DFT results

| Crystal | Symmetry | Case | Functional | Remark | Result |
|---|---|---|---|---|---|
| IrNi(100) slab | I41/amd | 7.3 Å film | vdW-DF-C09 | - | density of electronic states g(E) within roughly 0.2 eV on either side of the Fermi level 1.538 states/eV per atom |
| KLiHgF6(11-20) slab | P312 | 8.1 Å film | DFT (PBEsol) | doubtful: the cells may differ in a second way, such as a distortion that only some of them made, so their differences needn't come from the stated change | VBM depth below vacuum 7.72 eV |
| Cs4Rb2SbBi | P-6m2 | Ba_Cs center (next to 1 Bi, 4 Cs, 3 Rb and 3 Sb), 1 in 16 | HSE06 hybrid DFT | - | calculated largest energy gap near the Fermi level 0.289 eV; calculated E_LUMO − E_HOMO 0.000 eV |
| CoAsP | P21/c | - | HSE06 hybrid DFT | - | calculated electronic band gap 0.60 eV |